DFT results

r²SCAN+D3(BJ)-ATM gives a nanosheet of CuSe2Cl [P21/c, #14] (5 layers) a cleavage energy of 0.3 J/m^2.
rVV10 gives a nanosheet of FeGeOSe [Pca21, #29] (2 layers) (remark: not the ground state; doubtful: the cells may differ in a second way, such as a distortion that only some of them made, so their differences needn't come from the stated change) a cleavage energy of 0.3 J/m^2.
HSE06+D3 gives a nanosheet of Zr2TiS3Se3 [Cm, #8] (2 layers) a cleavage energy of 0.3 J/m^2.
DFT (LDA) predicts that a sheet of alpha-SnO [P4/nmm] (2 layers) has a cleavage energy of 0.5 J/m^2.
PET-MAD-S 1.6+D3(BJ) (machine-learned potential) predicts that a sheet of TeSe2 [C2/m] (2 layers) has a cleavage energy of 0.4 J/m^2.
HSE06+D3 gives a sheet of ScInS3 [Cmc21] (2 layers) a cleavage energy of 0.2 J/m^2.
r²SCAN+D3(BJ) gives a nanosheet of WReS4 [P-1, #2] (1 layer) a cleavage energy of 0.4 J/m^2.
MACE-MPA-0+D3(BJ) (machine-learned potential) predicts that a nanosheet of Hf3PtS8 [P2/m, #10] (1 layer) has a cleavage energy of 0.5 J/m^2.
r²SCAN+D3(BJ) gives a sheet of Sn2Se3Te [Pm] (2 layers) a cleavage energy of 0.3 J/m^2.
r²SCAN+D3(BJ) gives a nanosheet of Li2SeI6 [R-3, #148] (3 layers) a cleavage energy of 0.2 J/m^2.
PET-OMat-S+D3(BJ) (machine-learned potential) gives a nanosheet of YHBrI [R3m, #160] (3 layers) a cleavage energy of 0.3 J/m^2.
rVV10 predicts that a nanosheet of AlB2N3 [P63/mcm, #193] (1 layer) has a cleavage energy of 0.3 J/m^2.